Calculated properties

We ran r²SCAN+rVV10 on HfO$_6$Se$_2$ [P$\bar{3}$] and found that its density ρ is 5.34 g/cc, its energy above the convex hull of competing phases is 29 meV atom⁻¹ and its E$_{coh}$ is 5.06 eV/atom.
When In2Ge2O7 [Fd-3m] is calculated with r²SCAN, the density ρ is 7.00 g/cc, the energy above the convex hull of competing phases is -8 meV atom⁻¹ and the E$_{coh}$ is 4.79 eV/atom.
We ran r²SCAN on B$_4$Be [I4/m] and found that its density ρ is 2.80 g/cc, its energy above the convex hull of competing phases is 1202 meV atom⁻¹, its E$_{coh}$ is 4.61 eV/atom and its density of states at the Fermi energy is 0.17 per eV per atom. In experiments on B4Be (tetragonal), the density is 2.57 g/cm³ (300 K, pycnometric).
We ran r²SCAN on C$_5$Ti$_4$Zr [I4/m] and found that its density ρ is 5.29 g/cc, its energy above the convex hull of competing phases is 58 meV atom⁻¹, its E$_{coh}$ is 7.18 eV/atom and its density of states at the Fermi energy is 0.13 per eV per atom.
We ran r²SCAN+U on BeMoO4 [I-4] and found that its density ρ is 2.47 g/cc and its energy above the convex hull of competing phases is 15 meV atom⁻¹.
We ran r²SCAN on ReSi$_4$Ta [P4/mmm] and found that its density ρ is 9.73 g/cc, its energy above the convex hull of competing phases is 74 meV atom⁻¹, its E$_{coh}$ is 6.04 eV/atom and its density of states at the Fermi energy is 0.22 per eV per atom.
We ran r²SCAN on Rh$_2$W [Immm] and found that its density ρ is 15.04 g/cc, its energy above the convex hull of competing phases is 82 meV atom⁻¹, its E$_{coh}$ is 6.46 eV/atom and its density of states at the Fermi energy is 0.92 per eV per atom.
When KMgO$_4$P [Pna2$_1$] is calculated with r²SCAN, the density ρ is 2.53 g/cc, the energy above the convex hull of competing phases is 12 meV atom⁻¹ and the E$_{coh}$ is 5.18 eV/atom.